Simulation summary

compound & symmetry & case & method & density of states within about 0.2 eV of the Fermi level [states/eV per atom] & energy relative to the unstrained cell [meV/atom] & mean in-plane stress, positive in tension [GPa] \\
\hline
L12 PtPd3 & Pm-3m, no. 221 & (001) in-plane biaxial strain of -3% & SCAN & 1.625 & 16.54 & -6.536 \\